First-principles data

Task: estimate the HSE06@PBE result for the (11-20) surface of 2H-SiC (space group P63mc) (10.8 Å film, hydrogen-capped).
Answer: CBM depth below vacuum 1.9 eV

Task: estimate the SevenNet-l3i5 (machine-learned potential) result for delta′-NbN (10-10) (space group P63/mmc) (d_slab = 10.3 Å).
Answer: surface energy γ 2.0 J/m^2

Q: What does SCAN give for gray As (space group R-3m)?
A: The highest Gamma-point phonon wavenumber of the calculated cell is 269.1 cm-1.

Q: What does PBEsol give for a neutral carbon monovacancy in Si3C (space group P-4m2) (32-atom supercell at +1.2% (001) epitaxial strain)?
A: The average outward displacement of the defect's nearest neighbors is -0.040 Å and the maximum host-atom displacement is 0.362 Å.